First-principles data

* Ra3AlO5 (space group I4/mcm): r²SCAN total spin moment (SOC included) 0.97 μB per formula unit
* NaBrF4 (space group I4/mcm): r²SCAN Pugh ratio (K/G) 2.00, longitudinal wave speed cL 4.02 km s⁻¹, transverse elastic wave velocity vt 2.20 km s⁻¹, Debye velocity 2.46 km s⁻¹, Debye temperature 302 K, lower limit of lattice thermal conductivity 0.80 W m-1 K-1